Compound  Symmetry  Method  Result
Ta3IrAl2C  Fd-3m  r2SCAN meta-GGA  imaginary dielectric function ε2 (interband only) at 0.5 eV 65; imaginary dielectric function ε2 (interband only) at 0.75 eV 69; imaginary dielectric function ε2 (interband only) at 1 eV 36; imaginary dielectric function ε2 (interband only) at 1.25 eV 27; imaginary dielectric function ε2 (interband only) at 1.5 eV 26; imaginary dielectric function ε2 (interband only) at 2 eV 20
CeGa2Al2  I4/mmm  r2SCAN meta-GGA  imaginary dielectric function ε2 (interband only) at 3 eV 22; imaginary dielectric function ε2 (interband only) at 5 eV 8.8
Pt2MnSi  Cmcm  r2SCAN meta-GGA  imaginary dielectric function ε2 (interband only) at 3 eV 14; imaginary dielectric function ε2 (interband only) at 5 eV 10
Cs4AgSb2Cl12  R-3m  r2SCAN+rVV10  imaginary dielectric function ε2 (interband only) at 3 eV 0.43; imaginary dielectric function ε2 (interband only) at 5 eV 3.7
La2Ir4CuSn3  P-4m2  r2SCAN meta-GGA  imaginary dielectric function ε2 (interband only) at 3 eV 12; imaginary dielectric function ε2 (interband only) at 5 eV 8.1
ordered TiGe0.75Si0.25  P21/m  r2SCAN meta-GGA  imaginary dielectric function ε2 (interband only) at 3 eV 11; imaginary dielectric function ε2 (interband only) at 5 eV 13
Rh3As2  P21/m  r2SCAN meta-GGA  imaginary dielectric function ε2 (interband only) at 0.5 eV 32; imaginary dielectric function ε2 (interband only) at 0.75 eV 27; imaginary dielectric function ε2 (interband only) at 1 eV 29; imaginary dielectric function ε2 (interband only) at 1.25 eV 26; imaginary dielectric function ε2 (interband only) at 1.5 eV 24; imaginary dielectric function ε2 (interband only) at 2 eV 23
NbPd8  I4/mmm  r2SCAN meta-GGA  imaginary dielectric function ε2 (interband only) at 3 eV 20; imaginary dielectric function ε2 (interband only) at 5 eV 5.4
Cu5Ge  C2/m  r2SCAN meta-GGA  imaginary dielectric function ε2 (interband only) at 3 eV 9.1; imaginary dielectric function ε2 (interband only) at 5 eV 6.9
Pt2HfIn  P63/mmc  r2SCAN meta-GGA  imaginary dielectric function ε2 (interband only) at 3 eV 17; imaginary dielectric function ε2 (interband only) at 5 eV 9.8
LaMg2Ni2  C2/m  r2SCAN meta-GGA  imaginary dielectric function ε2 (interband only) at 0.5 eV 63; imaginary dielectric function ε2 (interband only) at 0.75 eV 45; imaginary dielectric function ε2 (interband only) at 1 eV 33; imaginary dielectric function ε2 (interband only) at 1.25 eV 27; imaginary dielectric function ε2 (interband only) at 1.5 eV 23; imaginary dielectric function ε2 (interband only) at 2 eV 17
ScNi7  Fm-3m  r2SCAN meta-GGA  imaginary dielectric function ε2 (interband only) at 3 eV 14; imaginary dielectric function ε2 (interband only) at 5 eV 10
La5PtAu2  Pbam  r2SCAN meta-GGA  imaginary dielectric function ε2 (interband only) at 3 eV 5.5; imaginary dielectric function ε2 (interband only) at 5 eV 7.7
BaZr2Se4  Cmcm  r2SCAN+rVV10  imaginary dielectric function ε2 (interband only) at 0.5 eV 22; imaginary dielectric function ε2 (interband only) at 0.75 eV 8.8; imaginary dielectric function ε2 (interband only) at 1 eV 4.6; imaginary dielectric function ε2 (interband only) at 1.25 eV 4.3; imaginary dielectric function ε2 (interband only) at 1.5 eV 5.2; imaginary dielectric function ε2 (interband only) at 2 eV 7.0
La2RhIrAl4  Amm2  r2SCAN meta-GGA  imaginary dielectric function ε2 (interband only) at 0.5 eV 57; imaginary dielectric function ε2 (interband only) at 0.75 eV 41; imaginary dielectric function ε2 (interband only) at 1 eV 29; imaginary dielectric function ε2 (interband only) at 1.25 eV 25; imaginary dielectric function ε2 (interband only) at 1.5 eV 23; imaginary dielectric function ε2 (interband only) at 2 eV 16
Sc2PdCu  Fm-3m  r2SCAN meta-GGA  imaginary dielectric function ε2 (interband only) at 3 eV 6.0; imaginary dielectric function ε2 (interband only) at 5 eV 9.9
ordered Hf0.25Zr0.75Pd3  P4/mmm  r2SCAN meta-GGA  imaginary dielectric function ε2 (interband only) at 0.5 eV 5.4; imaginary dielectric function ε2 (interband only) at 0.75 eV 7.4; imaginary dielectric function ε2 (interband only) at 1 eV 13; imaginary dielectric function ε2 (interband only) at 1.25 eV 15; imaginary dielectric function ε2 (interband only) at 1.5 eV 20; imaginary dielectric function ε2 (interband only) at 2 eV 36
Ag6GaSb  P4/mmm  r2SCAN meta-GGA  imaginary dielectric function ε2 (interband only) at 3 eV 9.3; imaginary dielectric function ε2 (interband only) at 5 eV 4.5
TaMnCoRu  F-43m  r2SCAN meta-GGA  imaginary dielectric function ε2 (interband only) at 3 eV 31; imaginary dielectric function ε2 (interband only) at 5 eV 15
MgZn2-type CaAl2  -  r2SCAN meta-GGA  imaginary dielectric function ε2 (interband only) at 3 eV 14; imaginary dielectric function ε2 (interband only) at 5 eV 5.1
Zr6SnSb  Amm2  r2SCAN meta-GGA  imaginary dielectric function ε2 (interband only) at 3 eV 14; imaginary dielectric function ε2 (interband only) at 5 eV 10
SmCdGa  P-62m  r2SCAN meta-GGA  imaginary dielectric function ε2 (interband only) at 3 eV 16; imaginary dielectric function ε2 (interband only) at 5 eV 7.5
LaNiIr2Al4  R-3m  r2SCAN meta-GGA  imaginary dielectric function ε2 (interband only) at 0.5 eV 52; imaginary dielectric function ε2 (interband only) at 0.75 eV 55; imaginary dielectric function ε2 (interband only) at 1 eV 39; imaginary dielectric function ε2 (interband only) at 1.25 eV 28; imaginary dielectric function ε2 (interband only) at 1.5 eV 20; imaginary dielectric function ε2 (interband only) at 2 eV 16
Pd2SnP  Pnma  r2SCAN meta-GGA  imaginary dielectric function ε2 (interband only) at 0.5 eV 77; imaginary dielectric function ε2 (interband only) at 0.75 eV 44; imaginary dielectric function ε2 (interband only) at 1 eV 34; imaginary dielectric function ε2 (interband only) at 1.25 eV 30; imaginary dielectric function ε2 (interband only) at 1.5 eV 30; imaginary dielectric function ε2 (interband only) at 2 eV 23